DFT results

| crystal | symmetry | case | functional | remark | result |
|---|---|---|---|---|---|
| Rb₆ScAlO₆ | No. 8 | - | DFT (LDA) | - | hole effective mass (harmonic mean over directions) 3.917 m_0 |
| InAl₅As₆ | No. 25 | - | DFT (PBE) | - | hole effective mass (harmonic mean over directions) 0.374 m_0 |
| Al₈P₃As₅ | No. 38 | with the lattice vectors of Ga₈P₃As₅ | DFT (PBEsol) | - | hole effective mass (harmonic mean over directions) 0.294 m_0 |
| Cs₂LiInCl₆ | No. 166 | - | DFT (PBE) | - | hole effective mass (harmonic mean over directions) 1.932 m_0 |
| Pb₂SnTiO₆ | No. 107 | - | PBEsol+U | - | hole effective mass (harmonic mean over directions) 0.626 m_0 |
| MgPb₂S₃ | No. 31 | - | DFT (LDA) | doubtful | hole effective mass (harmonic mean over directions) 0.373 m_0 |
| Na₂TaNbO₆ | No. 148 | - | WC | doubtful | hole effective mass (harmonic mean over directions) 3.237 m_0 |
| Ba₂LaAg₅S₆ | No. 12 | (001)-plane biaxial strain: +1.2% | DFT (PBEsol) | - | hole effective mass (harmonic mean over directions) 0.722 m_0; elastic strain energy 1.996 meV/atom; mean biaxial stress (tension positive) 1.185 GPa |
| zinc-blende SiGe | - | uniaxial [111] strain of +2%, laterally clamped | DFT (PBEsol) | - | hole effective mass (harmonic mean over directions) 0.137 m_0; elastic strain energy 4.486 meV/atom; stress along the uniaxial loading direction (positive for tension) 3.324 GPa |
| Mo₄S₇Se | No. 156 | - | GLLB-SC | - | hole effective mass (harmonic mean over directions) 0.936 m_0 |
| GaAlP₂ | No. 115 | (001)-plane biaxial strain: +1% | TASK | - | hole effective mass (harmonic mean over directions) 0.312 m_0 |
| Na₃VAs₂Cl₂ | No. 42 | external pressure of 1 GPa | vdW-DF-cx | - | hole effective mass (harmonic mean over directions) 0.402 m_0 |